Computed values

1. Hg2ZnS3 (space group I-4m2): DFT-PBEsol formation energy from the elements -0.37 eV per atom